{"formula": "monoclinic WO₉S₂", "sg": "P2₁/c", "xc": "r2SCAN+rVV10 and r2SCAN", "electron Fröhlich coupling constant": 7.54, "dimensionless Fröhlich hole–phonon coupling constant": 8.09, "average energy of the polar longitudinal-optic modes [meV]": 66}